First-principles data

| Compound | Case | Method | Remark | Result |
|---|---|---|---|---|
| polar Pca2₁ phase of ZrO₂ with 3.12 cat.% Si | unstressed, one Zr₃₁SiO₆₄ SQS, uniform polarization inversion, SA-type oxygen displacement across the cation planes, Pbcm structure on the path | r2SCAN | not checked against measurements | switching barrier 154.4 meV per formula unit; energy of the reversed state relative to the start, with the dopants left in place 0.1 meV per formula unit; spontaneous polarization (half the charge switched along c) 74.4 μC/cm² |
| gallium-doped Hf₀.₅Zr₀.₅O₂ in the polar Pca2_1 phase, Ga on 6.25% of cation sites with compensating V_O on 1.56% of O sites | (001) epitaxial film, biaxial strain of +2%, alloy modelled by one Hf₁₅Zr₁₅Ga₂O₆₃ SQS, spatially uniform switching by oxygen transit through the metal planes, via Pbcm | PBEsol | not checked against measurements | switching barrier 159.8 meV per formula unit; energy of the reversed state relative to the start, with the dopants left in place 5.1 meV per formula unit; spontaneous polarization (half the charge switched along c) 73.4 μC/cm² |
| Gd-substituted wurtzite Al₀.₈₃Sc₀.₁₇N (12.5% cation-site substitution) | unstressed, one Al₃₄Sc₈Gd₆N₄₈ SQS, uniform polarity inversion across the flat-layer hexagonal state | r²SCAN+rVV10 | not checked against measurements | switching barrier 163.7 meV per formula unit; energy of the reversed state relative to the start, with the dopants left in place -0.6 meV per formula unit |
| Gd-substituted wurtzite GaN (33.3% cation-site substitution) | σ = 0, Ga₃₂Gd₁₆N₄₈ SQS (one configuration), lowest path found for P reversal of 48 f.u., no constraint on the path | PBEsol | not checked against measurements | switching barrier 47.6 meV per formula unit |
| polar o-phase (Pca21) HfO₂ containing uncompensated O vacancies at a site concentration of 1.56% | (001) film at -2% biaxial strain, Hf32O63 cell, uniform polarization reversal with the polar and spacer layers swapping roles | HSE06 on r²SCAN+rVV10 geometries | not checked against measurements | switching barrier 78.3 meV per formula unit |
| polar Pca2₁ HfO₂ with cation-site fractions of 6.25% Ca and 6.25% Mo | σ = 0, Hf₂₈Ca₂Mo₂O₆₄ SQS (one configuration), lowest path found for P reversal of 32 f.u., no constraint on the path | PBEsol | not checked against measurements; the saddle is unconfirmed | switching barrier 26.9 meV per formula unit |
| aluminum-doped HfO₂ in the polar Pca2_1 phase, Al on 6.25% of cation sites with compensating V_O on 1.56% of O sites | (111) epitaxial film, biaxial strain of +2%, alloy modelled by one Hf₃₀Al₂O₆₃ SQS, spatially uniform switching by oxygen transit through the metal planes, via Pbcm | HSE06 on r²SCAN+rVV10 geometries | not checked against measurements | switching barrier 195.9 meV per formula unit |
| wurtzite ZnO with Be on 16.7% of the cation sites | stress-free, one quasi-random Zn40Be8O48 cell, lowest unconstrained path found for polarization reversal in 48 formula units | HSE06 on r²SCAN+rVV10 geometries | not checked against measurements | switching barrier 45.7 meV per formula unit |
| strontium-doped HfO₂ in the polar Pca2_1 phase, Sr on 3.12% of cation sites with compensating V_O on 1.56% of O sites | (001) epitaxial film, biaxial strain of +1%, alloy modelled by one Hf₃₁SrO₆₃ SQS, spatially uniform switching by oxygen transit through the metal planes, via Pbcm | r²SCAN+rVV10 | not checked against measurements | switching barrier 164.2 meV per formula unit; energy of the reversed state relative to the start, with the dopants left in place -0.1 meV per formula unit; spontaneous polarization (half the charge switched along c) 67.0 μC/cm² |
| Y-substituted wurtzite Al₀.₈₃Sc₀.₁₇N (12.5% cation-site substitution) | unstressed, one Al₃₄Sc₈Y₆N₄₈ SQS, uniform polarity inversion across the flat-layer hexagonal state | PBEsol | not checked against measurements | switching barrier 104.7 meV per formula unit; energy of the reversed state relative to the start, with the dopants left in place -0.7 meV per formula unit |
| polar o-phase (Pca21) Hf₀.₂₅Zr₀.₇₅O₂ containing uncompensated O vacancies at a site concentration of 1.56% | zero stress, one Zr₂₄Hf₈O₆₃ SQS supercell, coherent switching path through the t-phase | r²SCAN+rVV10 | not checked against measurements | switching barrier 50.9 meV per formula unit; energy of the reversed state relative to the start, with the dopants left in place 0.8 meV per formula unit; spontaneous polarization (half the charge switched along c) 54.8 μC/cm² |
| wurtzite Zn₀.₆₇Mg₀.₃₃O with 4.17% Na on the cation sublattice compensated by V_O on 2.08% of O sites | unstressed, one Zn₃₀Mg₁₆Na₂O₄₇ SQS, uniform polarity inversion across the flat-layer hexagonal state | r²SCAN+rVV10 | not checked against measurements | switching barrier 40.1 meV per formula unit; energy of the reversed state relative to the start, with the dopants left in place 4.6 meV per formula unit; spontaneous polarization (half the charge switched along c) 77.2 μC/cm² |
| polar Pca2₁ HfO₂ with cation-site fractions of 6.25% Y and 6.25% Ta | no applied stress, Hf₂₈Y₂Ta₂O₆₄ quasirandom supercell (one configuration), homogeneous reversal via polar-spacer layer interchange | LDA | not checked against measurements; another path to the same state is lower | switching barrier 125.3 meV per formula unit |
| polar orthorhombic (Pca21) Hf0.5Zr0.5O2 with Al on 6.25% of the cation sites, Ge on 3.12% of the cation sites and compensating vacancies on 1.56% of the O sites | stress-free, one quasi-random Zr15Hf14Al2GeO63 cell, uniform polarization reversal with the polar and spacer layers swapping roles | LDA | not checked against measurements | switching barrier 29.5 meV per formula unit; energy of the reversed state relative to the start, with the dopants left in place 23.5 meV per formula unit; spontaneous polarization (half the charge switched along c) 40.5 μC/cm² |
| Y-substituted wurtzite GaN (33.3% cation-site substitution) | unstressed, one Ga₃₂Y₁₆N₄₈ SQS, uniform polarity inversion across the flat-layer hexagonal state | r2SCAN | not checked against measurements | switching barrier 256.3 meV per formula unit; energy of the reversed state relative to the start, with the dopants left in place 0.4 meV per formula unit |
| oxygen-deficient, lanthanum-doped HfO₂ in the polar Pca21 structure (compensating vacancies on 1.56% of O sites, dopants on 6.25% of cation sites and filling adjacent cation layers one by one along the c axis) | zero stress, Hf₃₀La₂O₆₃ supercell, homogeneous switching via Pbcm with O atoms crossing the cation planes | r2SCAN | not checked against measurements | switching barrier 151.9 meV per formula unit; energy of the reversed state relative to the start, with the dopants left in place -0.1 meV per formula unit; spontaneous polarization (half the charge switched along c) 65.1 μC/cm² |